First-principles data

## NiAs-type MnSe
HSE06 results
magnetic moment: 0.00 Bohr magnetons per atom

## orthorhombic Mg2MnGa3 (Cmcm)
r2SCAN results
largest local moment: 3.17 μ_B
magnetization: 0.00 T
magnitude of the spin polarization at the Fermi level: 0.0 %
FM stabilisation energy against the most favourable competing order: -54 meV per magnetic atom